Simulation summary

ZnSe, (110) slab, about 12 Å thick, with sulfur in place of the outermost selenium
functional: GGA-PBE
avg. NN distance r_NN: 2.390 Å
distance between the outermost atomic planes: 10.10 Å
substituent–host NN distance in the slab: 2.318 Å

Ge3C [P3m1], (11-20) surface, 5.3 Å film
functional: GGA-PBE
density of states within about 0.2 eV of the Fermi energy: 0.588 states/eV per atom

ordered Si0.5Ge0.5O2 [Cmmm]
functional: GGA-PBE
heat of formation: -2.0 eV/atom

NaSb3F10 [P63], neutral Cu in an interstitial position, 28-atom supercell
functional: r2SCAN+D3(BJ)-ATM
total magnetization of the cell: 1 Bohr magnetons
largest on-site spin moment: 0.061 Bohr magnetons